Calculated properties

orthorhombic Ca3In2O6 (space group #26) by r²SCAN (on a learned potential's structures, which DFT didn't relax again where its forces were small, with any size correction from that potential's own relaxations) -> lowest energy barrier for long-range migration of interstitial Cu 1.396 eV
InVO4 (space group Cmcm), ion: Cu, by: interstitial, directions: 1 by r²SCAN (on a learned potential's structures, which DFT didn't relax again where its forces were small, with any size correction from that potential's own relaxations) -> lowest energy barrier for long-range migration of interstitial Cu 1.341 eV
double perovskite Ba2ScTaO6 (space group Fm-3m) by r²SCAN (on a learned potential's structures, which DFT didn't relax again where its forces were small, with any size correction from that potential's own relaxations) -> lowest energy barrier for long-range migration of interstitial Cu 0.858 eV
AlTaO4 (space group C2/m), ion: Cu, by: interstitial, directions: 1 by r²SCAN (on a learned potential's structures, which DFT didn't relax again where its forces were small, with any size correction from that potential's own relaxations) -> lowest energy barrier for long-range migration of interstitial Cu 0.46 eV
monoclinic NaCaMgFeSi4O12 (space group #5) by r²SCAN+U (on a learned potential's structures, which DFT didn't relax again where its forces were small, with any size correction from that potential's own relaxations) -> lowest energy barrier for long-range migration of interstitial Cu 1.016 eV
hexagonal Ca3SbBO3 (space group #194) by r²SCAN (on a learned potential's structures, which DFT didn't relax again where its forces were small, with any size correction from that potential's own relaxations) -> lowest energy barrier for long-range migration of interstitial Cu 0.298 eV
orthorhombic HfSnO4 (space group #65), ion: Cu, by: interstitial, directions: 1 by r²SCAN (on a learned potential's structures, which DFT didn't relax again where its forces were small, with any size correction from that potential's own relaxations) -> lowest energy barrier for long-range migration of interstitial Cu 0.176 eV
tetragonal Zn2TeSe (space group #115), ion: Cu, by: interstitial, directions: 1 by r²SCAN+rVV10 (on a learned potential's structures, which DFT didn't relax again where its forces were small, with any size correction from that potential's own relaxations) -> lowest energy barrier for long-range migration of interstitial Cu 0.17 eV